Computed values

With HSEsol, we obtain for the (101) surface plane of Fe5Si (space group P4/mmm, no. 123) (10.6-Å-thick slab) (remark: doubtful: it includes the strain energy of another functional's geometry) an E_surf of 2.17 J/m^2. Calculations on the (110) surface of Mg4In3Ga2 (space group C2/m) (8.0 Å film) with MS-B86bl (remark: doubtful: it includes the strain energy of another functional's geometry) yield an E_surf of 0.61 J/m^2. With r2SCAN, we obtain for the (010) surface plane of cesium selenide (Cs2Se) (space group Fdd2, no. 43) (4.8-Å-thick slab) an E_surf of 0.09 J/m^2. With r2SCAN, we obtain for the (10-10) surface plane of Ni7Cu2 (space group P-62m, no. 189) (17.6-Å-thick slab) an E_surf of 1.90 J/m^2. With r2SCAN, we obtain for the (110) surface plane of Ti5Pt4Pd (space group P4/mmm, no. 123) (7.9-Å-thick slab) an E_surf of 2.13 J/m^2. With vdW-DF3-opt1, we obtain for the (001) surface plane of cubic dizirconium carbide (space group Fd-3m, no. 227) (9.3-Å-thick slab) (remark: doubtful: it includes the strain energy of another functional's geometry) an E_surf of 2.00 J/m^2. With MACE-MPA-0 (machine-learned potential), we obtain for the (001) surface of IrIn2O6 (space group P42/mnm) (19.7 Å film) an E_surf of 1.22 J/m^2. With HSE06, we obtain for the (101) surface plane of Co4PdAl5 (space group P4/mmm, no. 123) (8.3-Å-thick slab) (remark: doubtful: it includes the strain energy of another functional's geometry) an E_surf of 1.64 J/m^2. Calculations on the (11-20) surface plane of SrZnSi (space group P6_3/mmc, no. 194) (6.4-Å-thick slab) with r2SCAN yield an E_surf of 1.12 J/m^2. With SevenNet-0 (machine-learned potential), we obtain for the (110) surface plane of full-Heusler MnRu2Sn (8.7-Å-thick slab) (remark: not the ground state) an E_surf of 1.78 J/m^2. With LDA, we obtain for the (001) surface plane of monoclinic germanium dioxide (4.4-Å-thick slab) (remark: doubtful: it includes the strain energy of another functional's geometry) an E_surf of 1.85 J/m^2. Calculations on the (101) surface plane of Hf4ZnGa (space group P4/mcc, no. 124) (8.1-Å-thick slab) with r2SCAN yield an E_surf of 1.91 J/m^2. Calculations on the (10-10) surface of YPd2Si (space group P63/mmc) (11.0 Å film) with r2SCAN+rVV10 yield an E_surf of 1.97 J/m^2. Calculations on the (001) surface plane of Bi3Te2Se2 (space group C2/m, no. 12) (14.8-Å-thick slab) with r2SCAN+D4 (remark: doubtful: it includes the strain energy of another functional's geometry) yield an E_surf of 0.26 J/m^2. Calculations on the (100) surface plane of strontium copper tungstate (Sr2CuWO6) (space group I4/m, no. 87) (10.7-Å-thick slab) with HSE06 (remark: doubtful: it includes the strain energy of another functional's geometry) yield an E_surf of 1.00 J/m^2. With LDA, we obtain for the (101) surface plane of AuIn8 (space group I4/mmm, no. 139) (8.2-Å-thick slab) (remark: doubtful: it includes the strain energy of another functional's geometry) an E_surf of 0.51 J/m^2.